First-principles data

compound  case  theory  remark  restoring force acting on the outgoing fragment, t = 13.57 fs [eV/Å]  restoring force acting on the outgoing fragment, t = 24.88 fs [eV/Å]  restoring force acting on the outgoing fragment, t = 39.9 fs [eV/Å]  restoring force acting on the outgoing fragment, t = 56.87 fs [eV/Å]  restoring force acting on the outgoing fragment, t = 79.72 fs [eV/Å]  restoring force acting on the outgoing fragment, t = 109.13 fs [eV/Å]
fluorine-modified monoclinic HfO2(-111) (formerly bare, O substituted by 2 F, 0.8 per nm²)  recoil ejection of HfF from the surface, kick along the outward normal to the group HfF as a whole with ligands that it shared with its neighbours, which has 5 Hf-O, 1 Hf-F and 1 F-Hf bonds to the surface and whose Hf lies 1.23 Å below the highest atom, 1.31 nm² cell at 0 K, one trajectory after a recoil of 19.28 eV, the departing fragment being the kicked atoms with any ligands that hung on them, less any that have broken away  r²SCAN molecular dynamics  may be off, as the trajectory didn't conserve energy well  6.39  7.07  6.79  6.96  6.02  3.64